DFT results

Formula; Symmetry; Method; Result
Na2AgUSe4; P2/m; r²SCAN+rVV10; maximum sphere-projected spin moment 1.60 Bohr magnetons
ScMgZn2; Fm-3m; DFT-r2SCAN; "average volume of scandium atoms by Bader partitioning 12.3 Å³; average volume of magnesium atoms by Bader partitioning 6.2 Å³; average volume of zinc atoms by Bader partitioning 25.7 Å³"
Na3Si3N5; P-1; DFT-r2SCAN; "average volume of sodium atoms by Bader partitioning 8.5 Å³; average volume of silicon atoms by Bader partitioning 3.5 Å³; average volume of nitrogen atoms by Bader partitioning 18.9 Å³"
C26H18N6O12; P-1; r²SCAN+rVV10; "E_hull 427 meV atom⁻¹; cohesive energy of the solid 5.10 eV/atom; crystallographic density D_x 1.68 g/cc"
ScAlO3 perovskite; -; DFT-r2SCAN; CBM effective mass 3.60 m_0
Sr3UO2(TeO3)4; C2/c; DFT-HSE06; "calculated minimum direct band gap 3.71 eV; calculated fundamental gap including spin–orbit effects 3.55 eV; calculated smallest direct gap including spin–orbit coupling (SOC) 3.55 eV"
RbCO2F; P2_1/m; DFT-r2SCAN; "occupation n_4p per Rb atom 6.0; barycentre of the filled part of the Rb 4p band referenced to the valence band edge E_v -8.07 eV; occupation n_2p per C atom 1.5; barycentre of the filled part of the C 2p band referenced to the valence band edge E_v -5.47 eV; occupation n_2p per O atom 4.7; barycentre of the filled part of the O 2p band referenced to the valence band edge E_v -2.49 eV"
ScMg2Cu; I4/mmm; DFT-r2SCAN; "ε_2^inter(0.5 eV) 75; ε_2^inter(0.75 eV) 38; ε_2^inter(1 eV) 28; ε_2^inter(1.25 eV) 19; ε_2^inter(1.5 eV) 17; ε_2^inter(2 eV) 12"
K4YAc3O8; R-3m; DFT-r2SCAN; "hole effective mass m_h* in the (001) plane 1.2 m_0; hole effective mass along [001] 5.7 m_0"
La2IrPdGe4; Amm2; DFT-r2SCAN; density of states at the Fermi level with spin-orbit coupling 0.48 per eV per atom
Ni6AlAs; P4/mmm; DFT-r2SCAN; "relative change in magnetic moment per unit volumetric strain, (dM/M)/(dV/V) 5.54; bulk modulus under hydrostatic loading 205 GPa"
C16H23N3O6; P1; r²SCAN+rVV10; "ratio of bulk modulus to shear modulus 2.52; longitudinal acoustic velocity 3.83 km/s; speed of sound (transverse waves) 1.95 km/s; v_m 2.18 km/s; Debye temp. 320 K; glass limit of κ_lat 1.0 W/m-K"
YZnF5; C2/c; DFT-r2SCAN; CBM effective mass 0.59 m_0
Li5TlO4; P4_2/nmc; DFT-r2SCAN; "electric field gradient V_zz at Tl 29.3 ×10²¹ V/m²; Tl quadrupolar asymmetry parameter η_Q 0.63"
Mo4Al3; I4/mmm; DFT-r2SCAN; "CIE 1976 lightness 76; CIELAB a* 3; CIELAB b* -4; chroma (C*_ab) 5"
ThPtPb; F-43m; DFT-HSE06; "calculated minimum direct band gap 0.51 eV; calculated fundamental gap including spin–orbit effects 0.34 eV; calculated smallest direct gap including spin–orbit coupling (SOC) 0.34 eV"
La4Rh4Ge3; C2/c; DFT-r2SCAN; "occupation n_5d per La atom 2.1; centroid of the occupied La 5d PDOS (E_F = 0) -2.50 eV; occupation n_4f per La atom 0.2; centroid of the occupied La 4f PDOS (E_F = 0) -1.87 eV; occupation n_4d per Rh atom 8.3; centroid of the occupied Rh 4d PDOS (E_F = 0) -2.54 eV"
Tl5BiSe4; C2/m; r²SCAN+rVV10; heat of formation -0.44 eV/atom
YCoPdGe2; I-4m2; DFT-r2SCAN; "occupation n_4d per Y atom 2.1; centroid of the occupied Y 4d PDOS (E_F = 0) -2.58 eV; occupation n_3d per Co atom 7.8; centroid of the occupied Co 3d PDOS (E_F = 0) -2.21 eV; occupation n_4d per Pd atom 9.2; centroid of the occupied Pd 4d PDOS (E_F = 0) -3.99 eV"
Cs3Ce2US6; C2/m; r²SCAN+rVV10; "NN U–S separation 2.85 Å; NN Ce–S separation 2.88 Å; NN Cs–S separation 3.50 Å"
BaAgCuSe2; Cmme; r²SCAN+rVV10; CBM effective mass 0.51 m_0
KSn2I5; I4/mcm; r²SCAN+rVV10; barycentre of the filled part of the I 5p band referenced to the valence band edge E_v -1.62 eV
CsMo3O9; C2/m; r²SCAN+U; heat of formation -2.01 eV/atom
VCr2; Cmcm; DFT-r2SCAN; mean atomic volume 12.8 A^3/atom